DFT results

Q: What does r²SCAN give for N20 O7 Zr24 (No. 162)?
A: The density ρ is 6.93 g/cm^3, the cohesive energy (E_coh) is 7.17 eV per atom and the DOS at EF is 0.307 per eV per atom.

Task: estimate the r²SCAN result for Nb49Ge23 (Pm).
Answer: mean atomic volume 17 Å³ per atom

Q: What does r2SCAN+D4 give for I7 Nb1 Sc6 Te7 (No. 155) (remark: the magnetic order is undecided)?
A: The net magnetization is 0.1 μB/atom.

Task: estimate the GGA-PBEsol result for La5AlS4 (I4/m).
Answer: rigidity modulus 38 GPa and E 98 GPa

Task: estimate the r²SCAN result for Fe4CoSn4 (I4/m).
Answer: density ρ 7.47 g/cm^3, cohesive energy (E_coh) 3.85 eV per atom and DOS at EF 0.326 per eV per atom

Task: estimate the r2SCAN+U result for Ca1 Mn1 O12 P4 (No. 15).
Answer: net magnetization 0.0 μB/atom

Task: estimate the r²SCAN result for alpha-manganese monosulfide (No. 225).
Answer: rigidity modulus 48 GPa and E 120 GPa

Task: estimate the a hydrogen-like model (on r2SCAN+rVV10's band mass) result for a F atom occupying a S lattice site in Bi2 Ge2 S5 (No. 164) (remark: a hydrogen-like estimate).
Answer: HSE06 ionization energy of the deepest defect level, measured from the nearer band edge 0.00 eV and F donor level below the conduction band minimum (HSE06) 0.00 eV

Q: What does r2SCAN, against HSE06's band edges give for a N atom occupying an O lattice site in PbAl₂O₄ (lead aluminate) (No. 40)?
A: The donor transition level below the conduction band minimum is 4.36 eV, the acceptor level position above Ev is 2.25 eV and the depth of the deepest N level is 2.25 eV.

Q: What does HSE give for CaTa2O6 (Pnma)?
A: The net magnetization is 0.0 μB/atom.

Task: estimate the r²SCAN result for Bi2 Pd1 Pt1 (No. 164).
Answer: K0 107 GPa

Task: estimate the r2SCAN+rVV10 result for a (101̄22) slab of Ba1 O5 Sr4 (No. 166).
Answer: EA (semi-local DFT) 0.50 eV and ionisation energy I at the semilocal level 3.85 eV